Calculated properties

With r2SCAN ΔSCF, we obtain for substitutional bismuth on the boron site (BiB) in cubic BAs (F-43m, No. 216) (charge +2, atom: As with 3 B at 2.05 Å and 1 Bi at 2.51 Å, 2.5 Å from the defect) (remark: such values missed their lab check; one k-point can split like atoms by about 0.3 eV) an As 3d core-level shift relative to the perfect crystal of 1.17 eV, an initial-state term of ΔEB(As 3d) (defective minus perfect crystal) of 1.36 eV and a final-state relaxation contribution to the As 3d BE shift from the perfect-lattice value of -0.19 eV.